Calculated properties

1. bare Mo(110) surface, tricarbonyl(2,3-dimethylbutadiene)ruthenium adsorbed, 1.12 nm² cell: r2SCAN+rVV10 shortest adsorbate–surface Ru–Mo distance (Ru of the adsorbate, Mo of the surface) 2.74 Å